r²SCAN+U gives tetragonal PbO in P4/nmm a formation energy of -1.32 eV per atom. In experiments on it, the formation enthalpy is -52.4 kcal/mol (red, II).
DFT-PBE gives tetragonal CuS in I4/mmm a net spin moment of 0.00 μB per atom.